PBEsol+U gives PbTa2O6 (C2/m) an average volume per atom of 14.7 Å³ per atom.
r²SCAN gives Mn2CoGa (F-43m) (remark: doubtful: the run may have ended in a false, metastable or unconverged electronic or spin state) a formation enthalpy of -0.15 eV/atom.
PBEsol predicts that Au2HgSiS3Se (Cm) has a formation enthalpy of -0.20 eV/atom.
r²SCAN gives L12 Pt3Sn (+1% biaxial strain parallel to (111), zero out-of-plane strain) a minimum optical phonon frequency ω_min at the Γ point (imaginary modes negative) of 78.34 cm^-1.
PBEsol predicts that Pb4CdSTe4 (R-3m) (remark: doubtful) has a static k value of 130.3.
PBEsol predicts that NbIrAl2 (P4/mmm) has a theoretical VBM–CBM gap of 0.00 eV.
DD-RSH-CAM predicts that Ba5SSe4 (Immm) (+0.8% uniaxial strain along [010]) has a theoretical VBM–CBM gap of 3.46 eV.
PET-OMat-S (machine-learned potential) predicts that Ca4Cu4As2BiSb (Imm2) has a highest Gamma-point phonon wavenumber of the calculated cell of 237.1 cm^-1.